Calculated properties

At the B3LYP-D4/C-PCM with no outer waters level, aqueous [Al(C6H15NO3)(H2O)5]³⁺ (octahedral, singlet, ligand bound by 1 alcohol O, protonated at alcohol O ×2 and amine N; ligand, in any protonation state: triethanolamine) shows a bond length from Al to the ligand's alcohol O of 1.769 Å, a shortest bond length from Al to water of 1.901 Å and a longest bond length from Al to water of 1.968 Å.